RPBE run on bcc Mo Σ3 (112)[1-10] coherent twin boundary with Mn at the boundary, 1.37 solute atoms per nm² (remark: the same calculation in r2SCAN missed its lab check) finished: min. E_seg, E(most stable segregation site) − E(most stable site in bulk Mo) = -0.11 eV